First-principles data

Calculations on S<sub>As</sub> in La<sub>2</sub>PdZnAs<sub>2</sub>O<sub>2</sub> (#115) (on 1 of 8 sublattice sites) with rVV10+U yield a density of states within about 0.4 eV of the Fermi energy of 0.315 states/eV per atom.

Calculations on the (010) surface of PtPd5GeSi2 (Amm2) (16.7 Å film) with DFT (LDA) yield a work function of 4.86 eV.

Calculations on the (110) facet of MgAu<sub>2</sub>Sn (#225) (9.5-Å-thick slab) with MVS yield a work function of 4.32 eV.

Calculations on InSb<sub>5</sub>Te<sub>9</sub> (#157) with mBEEF (remark: doubtful: the gap is so narrow that the bands may be inverted) yield an electron band mass of 0.24 m_0.

Calculations on the (10-10) facet of Y<sub>2</sub>Rh<sub>3</sub>Si (#194) (14.2-Å-thick slab) with DFT (r2SCAN) yield a theoretical band gap E<sub>g</sub> of 0.00 eV.

Calculations on the (010) facet of BaLaAgS<sub>3</sub> (#11) (8.5-Å-thick slab) with DFT-PBEsol yield a valence band maximum below the vacuum level of 4.58 eV.

Calculations on Al substituting for Cr in NbCrN (P4/nmm) (1 in 8) with r2SCAN+rVV10 yield a density of states within about 0.4 eV of the Fermi energy of 0.395 states/eV per atom.

With DFT (r2SCAN), we obtain for SrSiV<sub>2</sub>O<sub>8</sub> (#147) a ΔE<sub>f</sub> of -2.82 eV per atom.

Calculations on the (110) facet of La<sub>3</sub>Cu<sub>2</sub>Zn (#123) (5.1-Å-thick slab) with DFT (r2SCAN) (remark: doubtful) yield a density of states within about 0.2 eV of the Fermi energy of 1.196 states/eV per atom.

With r2SCAN+SOC, we obtain for Hg<sub>Al</sub> (next to 8 Al, 3 Mo and 1 W) in WMo<sub>2</sub>Al<sub>8</sub> (#12) (on 1 of 24 sublattice sites) a substitution energy E<sub>sub</sub> of 1.85 eV.

With hybrid DFT (HSE06), we obtain for the (101) facet of Mn<sub>2</sub>Pd<sub>3</sub> (#139) (9.0-Å-thick slab) (remark: not the ground state) a magnetization M of 1.95 μ_B/atom.

Calculations on Pt<sub>Pd</sub> in Sc<sub>3</sub>Pd<sub>2</sub>Zn<sub>7</sub> (#12) (on 1 of 6 sublattice sites) with hybrid DFT (HSE06) yield a density of states within about 0.4 eV of the Fermi energy of 0.537 states/eV per atom.